First-principles data

Compound, Space group, Functional, Shear strain at peak stress [%], Peak shear stress of the perfect crystal on (001) along the a axis [GPa]
N4NbTi4, I4/m, r²SCAN, 30, 29.1